Calculated properties

According to PBEsol (partly with r²SCAN force constants) + T-matrix, Si-site Cu in 4H-CSi (4H crystal, h site of the Si sublattice, uncharged defect, spin 2S = 3) (remark: not checked against measurements; leaves out scattering by the defect's spin or reorientation; from a small supercell, whose images affect the defect strongly) has a lowest resonant phonon-scattering frequency (sharp or broad, from the scattering phase shifts) of 5.0 THz.
At the r²SCAN + T-matrix level, Ga-site Pb in rhombohedral GaInO₄Zn (R3m) (ordered structure, +1 charge state) (remark: not checked against measurements; the defect's scattering is probably a little low; a charged defect's resonance can depend on the cell's size; the real, disordered material conducts heat much less well) shows a lowest resonant phonon-scattering frequency (sharp or broad, from the scattering phase shifts) of 2.3 THz.